At the PET-OMAD-S (machine-learned potential) level, tetragonal ordered GaP0.6As0.4 in I-4m2 shows a bulk modulus of 72 GPa.